Relaxed structures from a DFT study of Al on Ge's site next to a vacancy of Ge in Ge (Fd-3m)

They can include metastable forms and reference structures, such as a clean host or a free molecule. Learned potentials proposed many of the starting structures, and made any amorphous part.

A periodic cell (AlGe254, charge -3), relaxed in HSE06:
255
Lattice="-11.372 11.372 11.372 11.372 -11.372 11.372 11.372 11.372 -11.372" pbc="T T T"
Ge 12.786 9.955 -9.951
Ge 11.357 11.38 -8.533
Ge 7.11 7.112 -7.105
Ge 12.794 7.112 -7.111
Ge 9.942 9.949 -7.109
Ge 8.457 11.381 -5.757
Ge 8.527 5.687 -5.688
Ge 14.211 5.691 -5.689
Ge 11.368 8.534 -5.687
Ge 4.267 7.102 -4.261
Ge 9.952 7.106 -4.262
Ge 7.105 9.949 -4.272
Ge 12.792 9.949 -4.263
Ge 9.908 12.787 -4.306
Ge 7.082 15.612 -4.309
Ge 5.681 11.38 -2.857
Ge 11.348 11.377 -2.866
Ge 2.841 2.836 -2.838
Ge 8.536 2.843 -2.841
Ge 14.186 2.855 -2.819
Ge 5.684 5.681 -2.839
Ge 11.369 5.681 -2.845
Ge 17.051 5.69 -2.842
Ge 8.527 8.534 -2.846
Ge 14.21 8.523 -2.84
Ge 1.414 1.42 -1.416
Ge 18.455 1.45 -1.433
Ge 15.664 4.24 -1.433
Ge 4.265 4.259 -1.415
Ge 9.946 4.263 -1.414
Ge 1.42 7.108 -1.422
Ge 7.103 7.112 -1.42
Ge 12.799 7.09 -1.415
Ge 9.951 9.949 -1.422
Ge 4.263 9.955 -1.428
Ge 1.426 12.792 -1.428
Ge 7.108 12.799 -1.431
Ge 4.27 15.637 -1.431
Ge 1.42 18.48 -1.422
Ge 13.049 1.405 -1.165
Ge 8.56 0.011 0.011
Ge 16.801 2.586 0.017
Ge 5.692 2.838 0.001
Ge 11.395 2.855 -0.028
Ge 14.207 5.642 -0.007
Ge 2.838 5.684 0.004
Ge 8.525 5.691 -0.003
Ge 5.679 8.534 -0.001
Ge 11.374 8.523 -0.004
Ge 2.839 11.368 0
Ge 8.527 11.376 -0.004
Ge 0.004 14.208 -0.001
Ge 5.697 14.226 -0.001
Ge 2.846 17.056 -0.004
Al 14.925 0.711 0.711
Ge 18.335 4.12 1.342
Ge 13.049 -1.166 1.405
Ge 4.264 1.425 1.425
Ge 9.994 1.429 1.429
Ge 21.291 1.41 1.411
Ge 1.411 4.265 1.428
Ge 7.113 4.261 1.425
Ge 4.26 7.109 1.426
Ge 9.944 7.11 1.425
Ge 15.625 7.076 1.411
Ge 1.409 9.938 1.423
Ge 12.798 9.944 1.421
Ge 7.102 9.957 1.423
Ge -1.421 12.789 1.426
Ge 4.267 12.797 1.422
Ge 1.427 15.631 1.423
Ge -1.419 18.474 1.425
Ge 18.455 -1.434 1.45
Ge 12.781 4.24 1.45
Ge 16.801 0.016 2.587
Ge 14.231 2.586 2.587
Ge 2.841 -2.838 2.837
Ge 8.536 -2.842 2.844
Ge 5.692 0 2.838
Ge 8.546 2.837 2.837
Ge 19.828 2.813 2.814
Ge 17.028 5.613 2.814
Ge 5.686 5.685 2.844
Ge 11.372 5.69 2.836
Ge 8.524 8.533 2.842
Ge 14.222 8.515 2.839
Ge 5.68 11.372 2.85
Ge -2.845 14.216 2.844
Ge 2.843 14.21 2.85
Ge 0.003 17.053 2.842
Ge 14.186 -2.819 2.855
Ge 11.396 -0.029 2.855
Ge 2.841 2.855 2.855
Ge -0.02 5.68 2.855
Ge -2.85 8.51 2.855
Ge 2.836 8.528 2.853
Ge -0.002 11.366 2.853
Ge 18.335 1.341 4.121
Ge 15.556 4.12 4.121
Ge 15.664 -1.434 4.241
Ge 12.781 1.45 4.241
Ge -1.467 4.24 4.24
Ge 4.265 -1.415 4.26
Ge 9.946 -1.415 4.264
Ge 1.411 1.427 4.266
Ge 7.113 1.425 4.262
Ge 4.259 4.287 4.288
Ge 9.955 4.267 4.267
Ge 1.409 7.113 4.284
Ge 7.102 7.109 4.268
Ge 12.792 7.099 4.263
Ge -1.416 9.939 4.284
Ge 4.256 9.955 4.279
Ge 9.954 9.951 4.261
Ge -4.242 12.788 4.288
Ge 1.425 12.785 4.279
Ge 7.104 12.797 4.27
Ge -1.42 15.631 4.268
Ge 4.268 15.633 4.27
Ge 14.207 -0.008 5.642
Ge 17.028 2.813 5.614
Ge 14.223 5.614 5.615
Ge 8.527 -5.688 5.687
Ge 14.211 -5.689 5.692
Ge 5.684 -2.839 5.682
Ge 11.369 -2.846 5.681
Ge 17.051 -2.842 5.69
Ge 2.838 0.004 5.685
Ge 8.525 -0.003 5.692
Ge 5.686 2.843 5.685
Ge 11.372 2.836 5.69
Ge -0.02 2.854 5.68
Ge -2.848 5.682 5.682
Ge 2.848 5.728 5.728
Ge 8.53 5.684 5.684
Ge -5.675 8.51 5.68
Ge 5.686 8.53 5.694
Ge 11.376 8.525 5.685
Ge 0.024 8.553 5.731
Ge -2.802 11.377 5.728
Ge 2.853 11.383 5.717
Ge 8.534 11.369 5.683
Ge -5.686 14.216 5.685
Ge 0.001 14.215 5.694
Ge 5.679 14.209 5.703
Ge 7.11 -7.105 7.113
Ge 12.794 -7.112 7.112
Ge 4.267 -4.262 7.102
Ge 9.952 -4.263 7.106
Ge 7.103 -1.421 7.112
Ge 12.799 -1.416 7.09
Ge 4.26 1.426 7.109
Ge 9.944 1.424 7.111
Ge 15.625 1.41 7.077
Ge 1.409 4.283 7.113
Ge 7.102 4.268 7.109
Ge 12.792 4.263 7.1
Ge -1.418 7.111 7.112
Ge 9.949 7.109 7.11
Ge 15.63 7.065 7.066
Ge -4.246 9.939 7.113
Ge 12.792 9.95 7.109
Ge 7.106 9.957 7.104
Ge -7.104 12.789 7.109
Ge -4.262 15.631 7.109
Ge 1.428 15.635 7.104
Ge 4.255 7.179 7.179
Ge 1.45 9.979 7.18
Ge -1.351 12.784 7.179
Ge 4.271 12.801 7.152
Ge 11.368 -5.688 8.534
Ge 8.527 -2.847 8.534
Ge 14.21 -2.841 8.523
Ge 5.679 -0.001 8.534
Ge 11.374 -0.004 8.523
Ge 8.524 2.841 8.533
Ge 14.222 2.838 8.515
Ge -2.85 2.854 8.51
Ge 2.836 2.852 8.528
Ge -5.675 5.68 8.51
Ge 5.686 5.693 8.531
Ge 11.376 5.684 8.526
Ge 8.523 8.526 8.526
Ge 14.219 8.506 8.506
Ge -5.677 11.366 8.528
Ge 11.365 11.368 8.532
Ge 8.533 14.208 8.53
Ge 0.024 5.73 8.554
Ge -2.799 8.553 8.554
Ge 5.697 11.343 8.553
Ge 2.922 8.673 8.673
Ge 0.143 11.451 8.673
Ge 7.105 -4.273 9.95
Ge 9.951 -1.422 9.95
Ge 1.409 1.423 9.939
Ge -1.416 4.283 9.939
Ge -4.246 7.113 9.939
Ge -7.107 9.938 9.939
Ge 9.942 -7.109 9.95
Ge 4.263 -1.428 9.956
Ge 7.102 1.422 9.957
Ge 4.256 4.278 9.955
Ge 9.954 4.26 9.952
Ge 7.106 7.103 9.958
Ge 1.45 7.18 9.98
Ge -1.35 9.979 9.98
Ge 9.932 9.956 9.957
Ge -4.251 12.785 9.955
Ge 4.247 10.206 10.207
Ge 5.697 8.553 11.344
Ge 11.357 -8.534 11.38
Ge 8.457 -5.758 11.381
Ge 5.681 -2.857 11.38
Ge 11.348 -2.866 11.377
Ge 2.839 -0.001 11.369
Ge 8.527 -0.005 11.376
Ge 5.68 2.849 11.373
Ge -0.002 2.852 11.366
Ge -2.802 5.728 11.378
Ge 2.853 5.717 11.383
Ge 8.534 5.683 11.369
Ge -5.677 8.528 11.366
Ge 11.365 8.531 11.368
Ge -8.53 11.368 11.369
Ge 8.484 11.364 11.365
Ge 0.143 8.672 11.452
Ge 9.908 -4.307 12.788
Ge 7.108 -1.432 12.8
Ge -1.421 1.426 12.79
Ge 4.267 1.421 12.797
Ge -4.242 4.287 12.789
Ge 1.425 4.278 12.786
Ge 7.104 4.27 12.797
Ge -7.104 7.109 12.79
Ge -1.351 7.178 12.785
Ge 4.271 7.151 12.801
Ge -4.251 9.955 12.786
Ge 0.004 -0.001 14.209
Ge 5.697 -0.002 14.227
Ge -2.845 2.843 14.216
Ge 2.843 2.849 14.21
Ge -5.686 5.685 14.216
Ge 0.001 5.693 14.216
Ge 5.679 5.703 14.209
Ge 8.532 8.53 14.208
Ge 7.082 -4.31 15.612
Ge 4.27 -1.432 15.638
Ge 1.427 1.422 15.632
Ge -1.42 4.268 15.632
Ge 4.268 4.27 15.634
Ge -4.262 7.109 15.632
Ge 1.428 7.103 15.635
Ge 2.846 -0.005 17.057
Ge 0.003 2.841 17.054
Ge -1.419 1.424 18.474

A periodic cell (AlGe254, charge -3), relaxed in r2SCAN:
255
Lattice="-11.352 11.352 11.352 11.352 -11.352 11.352 11.352 11.352 -11.352" pbc="T T T"
Ge 12.763 9.938 -9.933
Ge 11.337 11.36 -8.518
Ge 7.097 7.1 -7.092
Ge 12.771 7.099 -7.099
Ge 9.924 9.932 -7.096
Ge 8.511 5.677 -5.677
Ge 14.186 5.682 -5.678
Ge 11.348 8.519 -5.677
Ge 8.443 11.36 -5.745
Ge 4.259 7.089 -4.254
Ge 9.934 7.093 -4.255
Ge 7.092 9.932 -4.264
Ge 12.77 9.932 -4.255
Ge 9.891 12.765 -4.297
Ge 7.07 15.584 -4.301
Ge 5.671 11.36 -2.851
Ge 11.329 11.357 -2.86
Ge 2.836 2.832 -2.832
Ge 8.521 2.839 -2.836
Ge 14.16 2.849 -2.813
Ge 5.674 5.672 -2.834
Ge 11.348 5.67 -2.84
Ge 17.02 5.68 -2.836
Ge 8.511 8.519 -2.841
Ge 14.185 8.508 -2.835
Ge 18.421 1.447 -1.43
Ge 15.636 4.233 -1.43
Ge 4.257 4.252 -1.412
Ge 9.928 4.255 -1.411
Ge 1.418 7.096 -1.42
Ge 7.09 7.099 -1.417
Ge 12.776 7.077 -1.413
Ge 4.255 9.938 -1.425
Ge 9.933 9.932 -1.419
Ge 1.423 12.77 -1.425
Ge 7.095 12.777 -1.428
Ge 4.262 15.61 -1.428
Ge 1.417 18.448 -1.419
Ge 13.024 1.401 -1.164
Ge 8.544 0.011 0.011
Ge 16.774 2.585 0.018
Ge 5.681 2.833 0.001
Ge 11.375 2.849 -0.028
Ge 14.182 5.632 -0.006
Ge 2.833 5.674 0.004
Ge 8.51 5.682 -0.003
Ge 5.669 8.519 -0.001
Ge 11.354 8.508 -0.003
Ge 2.833 11.349 0
Ge 8.511 11.356 -0.004
Ge 0.004 14.184 -0.001
Ge 5.686 14.202 -0.001
Ge 2.841 17.026 -0.004
Al 14.901 0.713 0.712
Ge 18.304 4.115 1.341
Ge 18.421 -1.431 1.448
Ge 13.024 -1.165 1.401
Ge 4.256 1.423 1.423
Ge 9.976 1.426 1.426
Ge 21.253 1.408 1.408
Ge 12.758 4.232 1.448
Ge 1.408 4.258 1.425
Ge 7.1 4.254 1.423
Ge 4.252 7.097 1.424
Ge 9.926 7.098 1.423
Ge 15.597 7.064 1.408
Ge 1.406 9.921 1.421
Ge 7.089 9.939 1.421
Ge 12.775 9.927 1.419
Ge -1.418 12.767 1.424
Ge 4.259 12.774 1.42
Ge 1.424 15.604 1.421
Ge -1.417 18.441 1.423
Ge 16.774 0.018 2.586
Ge 14.206 2.585 2.586
Ge 2.836 -2.833 2.832
Ge 8.521 -2.837 2.839
Ge 14.16 -2.814 2.849
Ge 5.681 0.001 2.833
Ge 11.375 -0.029 2.849
Ge 2.835 2.85 2.85
Ge 8.53 2.832 2.832
Ge 19.793 2.809 2.81
Ge 16.998 5.604 2.809
Ge -0.02 5.67 2.85
Ge 5.676 5.675 2.839
Ge 11.352 5.68 2.831
Ge -2.845 8.495 2.849
Ge 2.831 8.513 2.848
Ge 8.509 8.518 2.837
Ge 14.197 8.5 2.834
Ge -0.002 11.346 2.848
Ge 5.67 11.353 2.845
Ge -2.84 14.191 2.839
Ge 2.838 14.185 2.845
Ge 0.003 17.024 2.837
Ge 18.304 1.34 4.116
Ge 15.529 4.115 4.116
Ge 15.636 -1.431 4.233
Ge 12.758 1.447 4.233
Ge -1.464 4.233 4.233
Ge 4.257 -1.413 4.252
Ge 9.928 -1.412 4.256
Ge 1.408 1.425 4.258
Ge 7.1 1.422 4.254
Ge 4.251 4.279 4.28
Ge 9.937 4.26 4.26
Ge 1.407 7.101 4.276
Ge 7.089 7.097 4.261
Ge 12.769 7.087 4.256
Ge -1.414 9.922 4.276
Ge 4.248 9.937 4.272
Ge 9.936 9.934 4.253
Ge -4.236 12.766 4.28
Ge 1.422 12.763 4.271
Ge 7.091 12.775 4.264
Ge -1.418 15.604 4.261
Ge 4.259 15.606 4.264
Ge 14.182 -0.007 5.633
Ge 16.998 2.809 5.605
Ge 14.197 5.606 5.607
Ge 8.511 -5.678 5.678
Ge 14.186 -5.679 5.682
Ge 5.673 -2.834 5.672
Ge 11.348 -2.841 5.671
Ge 17.02 -2.836 5.68
Ge 2.833 0.004 5.675
Ge 8.51 -0.003 5.682
Ge -0.02 2.849 5.671
Ge 5.676 2.838 5.675
Ge 11.352 2.831 5.68
Ge -2.843 5.672 5.672
Ge 2.842 5.717 5.717
Ge 8.514 5.674 5.674
Ge -5.666 8.495 5.671
Ge 0.023 8.538 5.721
Ge 5.676 8.516 5.684
Ge 11.356 8.511 5.675
Ge 8.519 11.349 5.674
Ge -2.798 11.357 5.718
Ge 2.848 11.363 5.707
Ge -5.677 14.191 5.675
Ge 0 14.191 5.684
Ge 5.669 14.184 5.694
Ge 7.096 -7.092 7.101
Ge 12.771 -7.099 7.1
Ge 4.259 -4.254 7.09
Ge 9.934 -4.255 7.094
Ge 7.09 -1.418 7.1
Ge 12.776 -1.413 7.078
Ge 4.252 1.423 7.097
Ge 9.926 1.422 7.098
Ge 15.597 1.408 7.065
Ge 1.407 4.276 7.101
Ge 7.089 4.26 7.097
Ge 12.769 4.255 7.088
Ge -1.416 7.099 7.099
Ge 9.93 7.097 7.097
Ge 15.602 7.054 7.055
Ge -4.239 9.922 7.101
Ge 7.092 9.94 7.091
Ge 12.769 9.933 7.097
Ge -7.092 12.767 7.097
Ge 4.263 12.778 7.139
Ge -4.255 15.604 7.097
Ge 1.425 15.607 7.091
Ge 4.247 7.165 7.165
Ge 1.447 9.962 7.168
Ge -1.35 12.762 7.166
Ge 11.347 -5.677 8.519
Ge 8.511 -2.841 8.519
Ge 14.185 -2.835 8.508
Ge 5.668 -0.001 8.519
Ge 11.354 -0.003 8.508
Ge -2.845 2.849 8.496
Ge 2.831 2.847 8.513
Ge 8.509 2.837 8.518
Ge 14.197 2.834 8.501
Ge -5.666 5.67 8.496
Ge 0.023 5.72 8.539
Ge 5.676 5.684 8.516
Ge 11.356 5.675 8.511
Ge -2.795 8.538 8.539
Ge 8.507 8.511 8.512
Ge 14.193 8.492 8.492
Ge -5.668 11.346 8.513
Ge 5.686 11.323 8.539
Ge 11.345 11.348 8.517
Ge 8.517 14.183 8.516
Ge 2.916 8.656 8.657
Ge 0.141 11.431 8.657
Ge 12.763 -9.934 9.938
Ge 9.924 -7.096 9.932
Ge 7.092 -4.265 9.932
Ge 4.255 -1.425 9.938
Ge 9.933 -1.419 9.932
Ge 1.406 1.421 9.922
Ge 7.089 1.42 9.939
Ge -1.414 4.276 9.922
Ge 4.248 4.271 9.938
Ge 9.936 4.253 9.935
Ge -4.239 7.101 9.922
Ge 7.092 7.091 9.941
Ge -7.094 9.922 9.922
Ge 9.914 9.939 9.939
Ge -4.244 12.763 9.938
Ge 1.447 7.167 9.962
Ge -1.348 9.962 9.962
Ge 4.237 10.187 10.188
Ge 2.833 -0.001 11.349
Ge -0.002 2.847 11.347
Ge 8.519 5.673 11.349
Ge -5.668 8.513 11.346
Ge 5.686 8.538 11.324
Ge 11.345 8.517 11.349
Ge -8.516 11.349 11.349
Ge 8.469 11.345 11.346
Ge 11.337 -8.518 11.36
Ge 8.443 -5.746 11.361
Ge 5.671 -2.852 11.36
Ge 11.328 -2.86 11.357
Ge 8.511 -0.004 11.356
Ge 5.67 2.844 11.353
Ge -2.798 5.717 11.358
Ge 2.848 5.707 11.363
Ge 0.141 8.656 11.431
Ge 9.891 -4.298 12.766
Ge 7.095 -1.429 12.777
Ge -1.418 1.423 12.768
Ge 4.26 1.419 12.775
Ge -4.236 4.279 12.767
Ge 1.422 4.271 12.764
Ge 7.091 4.263 12.775
Ge -7.092 7.097 12.768
Ge 4.263 7.139 12.778
Ge -1.35 7.165 12.763
Ge -4.244 9.937 12.763
Ge 0.004 -0.001 14.184
Ge 5.687 -0.002 14.202
Ge -2.84 2.838 14.192
Ge 2.838 2.844 14.185
Ge -5.677 5.675 14.192
Ge 0 5.684 14.191
Ge 5.669 5.694 14.184
Ge 8.517 8.515 14.183
Ge 7.07 -4.301 15.585
Ge 4.262 -1.429 15.61
Ge 1.424 1.42 15.604
Ge -1.418 4.26 15.605
Ge 4.259 4.263 15.606
Ge -4.255 7.097 15.604
Ge 1.425 7.091 15.608
Ge 2.841 -0.004 17.027
Ge 0.003 2.836 17.024
Ge -1.417 1.422 18.442
